DFT results

Q: What does r²SCAN give for Ti$_2$CSe (R3m)?
A: The average QTAIM charge of Ti is 1.59 e, the average QTAIM charge of C is -2.04 e and the average QTAIM charge of Se is -1.14 e.

Task: estimate the r2SCAN+U result for Cu3GeCl2F6 (C2/m).
Answer: average QTAIM charge of Cu 0.93 e, average QTAIM charge of Ge 2.79 e, average QTAIM charge of Cl -0.53 e and average QTAIM charge of F -0.75 e

Task: estimate the r²SCAN result for ZrO(SO$_4$) (zirconyl sulfate) (C2/c).
Answer: average QTAIM charge of Zr 2.74 e, average QTAIM charge of S 4.15 e and average QTAIM charge of O -1.38 e

Task: estimate the r2SCAN+rVV10 result for BaAg$_2$SnSe$_3$S (P1).
Answer: average QTAIM charge of Ag 0.31 e, average QTAIM charge of Ba 1.51 e, average QTAIM charge of Sn 1.36 e, average QTAIM charge of Se -0.84 e and average QTAIM charge of S -0.96 e

Task: estimate the r²SCAN result for ErCo3Ga2 (P6/mmm, No. 191).
Answer: average QTAIM charge of Er 1.58 e, average QTAIM charge of Co -0.44 e and average QTAIM charge of Ga -0.14 e

Task: estimate the r²SCAN result for MgHfIrAl (F-43m).
Answer: average QTAIM charge of Mg 1.55 e, average QTAIM charge of Hf 1.33 e, average QTAIM charge of Ir -4.03 e and average QTAIM charge of Al 1.14 e

Q: What does r2SCAN+rVV10 give for C$_{13}$H$_{10}$CdFNO$_5$ (P$\bar{1}$)?
A: The average QTAIM charge of N is -1.34 e, the average QTAIM charge of H is 0.21 e, the average QTAIM charge of Cd is 1.36 e, the average QTAIM charge of C is 0.38 e, the average QTAIM charge of O is -1.25 e and the average QTAIM charge of F is -0.70 e.

Task: estimate the r2SCAN+U result for Mn$_2$PaO$_6$ (I4/mmm).
Answer: average QTAIM charge of Mn 1.91 e, average QTAIM charge of Pa 3.07 e and average QTAIM charge of O -1.15 e

Q: What does r²SCAN give for Mg$_2$PdAu (Fm$\bar{3}$m)?
A: The average QTAIM charge of Mg is 1.60 e, the average QTAIM charge of Pd is -1.37 e and the average QTAIM charge of Au is -1.84 e.

Q: What does r²SCAN give for MgHf$_2$ZrN$_4$ (Imma)?
A: The average QTAIM charge of Mg is 1.73 e, the average QTAIM charge of Hf is 2.17 e, the average QTAIM charge of Zr is 2.03 e and the average QTAIM charge of N is -2.03 e.

Task: estimate the r²SCAN result for Sr2Pd3Ga2 (C2/m).
Answer: average QTAIM charge of Sr 1.34 e, average QTAIM charge of Pd -0.87 e and average QTAIM charge of Ga -0.03 e

Q: What does r²SCAN give for IrGe$_4$ (Ccce)?
A: The average QTAIM charge of Ir is -1.02 e and the average QTAIM charge of Ge is 0.25 e.

Task: estimate the r2SCAN+rVV10 result for Rb2Ag2HfTe4 (C222).
Answer: average QTAIM charge of Rb 0.81 e, average QTAIM charge of Ag 0.03 e, average QTAIM charge of Hf 1.72 e and average QTAIM charge of Te -0.85 e

Task: estimate the r2SCAN+rVV10 result for CsAgZrS$_3$ (P2$_1$/m).
Answer: average QTAIM charge of Cs 0.82 e, average QTAIM charge of Ag 0.28 e, average QTAIM charge of Zr 2.18 e and average QTAIM charge of S -1.09 e

Task: estimate the r²SCAN result for SrLaPd$_4$In$_2$ (P$\bar{6}$m2).
Answer: average QTAIM charge of Sr 1.39 e, average QTAIM charge of La 1.56 e, average QTAIM charge of Pd -0.87 e and average QTAIM charge of In 0.26 e

Task: estimate the r²SCAN result for V$_3$CoRh$_6$ (P2$_1$/m).
Answer: average QTAIM charge of V 1.17 e, average QTAIM charge of Co 0.21 e and average QTAIM charge of Rh -0.62 e

Task: estimate the r²SCAN result for Cs$_2$Na$_2$ThO$_4$ (C2/m).
Answer: average QTAIM charge of Cs 0.78 e, average QTAIM charge of Na 0.84 e, average QTAIM charge of Th 2.62 e and average QTAIM charge of O -1.46 e

Task: estimate the r²SCAN result for CuCo2Se4 (C2/m).
Answer: average QTAIM charge of Cu 0.54 e, average QTAIM charge of Co 0.56 e and average QTAIM charge of Se -0.41 e

Q: What does r2SCAN+rVV10 give for tetragonal silver iodide?
A: The average QTAIM charge of Ag is 0.31 e and the average QTAIM charge of I is -0.31 e.

Q: What does r²SCAN give for La$_3$GaSn$_6$ (Cmmm)?
A: The average QTAIM charge of La is 1.36 e, the average QTAIM charge of Ga is -0.35 e and the average QTAIM charge of Sn is -0.62 e.

Task: estimate the r²SCAN result for BiZrO$_4$ (P$\bar{1}$).
Answer: average QTAIM charge of Bi 2.34 e, average QTAIM charge of Zr 2.69 e and average QTAIM charge of O -1.26 e

Q: What does r2SCAN+rVV10 give for ordered Cd$_{0.2}$Zn$_{0.8}$Te$_{0.8}$S$_{0.2}$ (Imm2)?
A: The average QTAIM charge of Cd is 0.77 e, the average QTAIM charge of Zn is 0.64 e, the average QTAIM charge of Te is -0.60 e and the average QTAIM charge of S is -0.94 e.

Q: What does r²SCAN give for Sr3Ir2Sn4 (C2/m)?
A: The average QTAIM charge of Sr is 1.36 e, the average QTAIM charge of Ir is -1.30 e and the average QTAIM charge of Sn is -0.37 e.

Task: estimate the r²SCAN result for La8RhIr3Au4 (R-3m).
Answer: average QTAIM charge of La 1.46 e, average QTAIM charge of Rh -1.61 e, average QTAIM charge of Ir -1.80 e and average QTAIM charge of Au -1.18 e

Q: What does r²SCAN give for Sc$_2$Ag$_3$In$_3$ (Pmmm)?
A: The average QTAIM charge of Sc is 1.49 e, the average QTAIM charge of Ag is -0.64 e and the average QTAIM charge of In is -0.35 e.

Q: What does r²SCAN give for Cu$_5$ZnP (P4/mmm)?
A: The average QTAIM charge of Cu is 0.09 e, the average QTAIM charge of Zn is 0.19 e and the average QTAIM charge of P is -0.61 e.

Task: estimate the r2SCAN+rVV10 result for C$_{10}$H$_{16}$Ga$_2$ (P2$_1$/c).
Answer: average QTAIM charge of Ga 1.30 e, average QTAIM charge of C -0.29 e and average QTAIM charge of H 0.02 e

Task: estimate the r²SCAN result for La2Pt4Al5 (Fmmm).
Answer: average QTAIM charge of La 1.59 e, average QTAIM charge of Pt -2.72 e and average QTAIM charge of Al 1.54 e

Task: estimate the r²SCAN result for Sc$_2$Al$_2$Ge$_2$C (I4/mmm).
Answer: average QTAIM charge of Sc 1.59 e, average QTAIM charge of Al 2.10 e, average QTAIM charge of Ge -2.14 e and average QTAIM charge of C -3.11 e

Task: estimate the r²SCAN result for Y$_3$Ga$_7$Al$_2$ (Cmmm).
Answer: average QTAIM charge of Y 1.57 e, average QTAIM charge of Ga -0.97 e and average QTAIM charge of Al 1.05 e

Q: What does r²SCAN give for L10 Ni$_2$FeGa?
A: The average QTAIM charge of Ni is -0.33 e, the average QTAIM charge of Fe is 0.45 e and the average QTAIM charge of Ga is 0.22 e.

Task: estimate the r²SCAN result for CaNiSn (C2/m).
Answer: average QTAIM charge of Ca 1.36 e, average QTAIM charge of Ni -0.74 e and average QTAIM charge of Sn -0.63 e